Calculated properties

## Ir(acac)(CO) adsorbed on Al/Ir-terminated IrAl(110), acac: acetylacetonate
rev-vdW-DF2 results
d_Ir–O of the adsorbed species: 2.06 Å
d$_{max}$(C-O) within the adsorbate: 1.41 Å
d$_{max}$(Ir-C) within the adsorbate: 2.18 Å